DFT results

r2SCAN+rVV10 gives diantimony trisulfide (Sb$_{2}$S$_{3}$) (space group P2$_{1}$/c) a single-layer electron affinity of 3.55 eV, a monolayer thickness between outermost atomic centers of 2.64 angstrom, an interlayer spacing in the crystal of 4.91 angstrom and a shortest interlayer contact of 3.30 angstrom.

r2SCAN+rVV10 gives hafnium nitride iodide (HfNI) (space group R-3m) a single-layer electron affinity of 4.06 eV, a monolayer thickness between outermost atomic centers of 6.92 angstrom, a strain ε of the layer when freed from the bulk of 0.0 %, an interlayer spacing in the crystal of 10.49 angstrom and a shortest interlayer contact of 4.16 angstrom.